- ZrSnS4 [P-3m1]: r2SCAN+rVV10 lowest optical phonon frequency ω_opt(Γ) 28 1/cm, highest zone-centre phonon wavenumber with the longitudinal-optical (LO) correction 360 1/cm
- SrLaCu2O6 [Fm-3m]: r2SCAN Fermi velocity (RMS average) 6.64 10⁵ m/s
- V2HO [R-3m], nonmagnetic calculation: r2SCAN mean atomic volume 8 Å^3/atom
- Tl2ZrCl6 [P21/c]: r2SCAN+rVV10 E_form -1.8 eV/atom